{"compound": "RuZr", "space_group": "R-3m, rhombohedral", "method": "HSE06 hybrid DFT", "computed band gap [eV]": 0.0}